Computed values

With DD-PBE0 on HSE06 geometries, we obtain for a Hf_Y-F_O pair in cubic yttria (space group Ia-3) (charge state -1, total spin 1/2, Y site with CN = 6 (avg. Y–O 2.28 Å), point group ≈ C1) an integrated spin density summed over all F sites of 0.00 electrons, an integrated spin density summed over all Hf sites of 0.00 electrons, an integrated spin density summed over all O sites of 0.37 electrons and an integrated spin density summed over all Y sites of 0.62 electrons.